According to r2SCAN + spin-orbit coupling, Fe$_5$Al$_2$ (space group R-3m) has a μ$_{orb}$ of Al (spins ∥ c) of -0.002 μ_B and an Al orbital moment for magnetization along the a axis of -0.002 μ_B. According to r2SCAN + spin-orbit coupling, Y$_2$CoPt (space group Amm2) has a μ$_{orb}$ of Pt (spins ∥ c) of 0.018 μ_B, a Co orbital moment for magnetization along the b axis of 0.086 μ_B and a Pt orbital moment for magnetization along the b axis of 0.028 μ_B.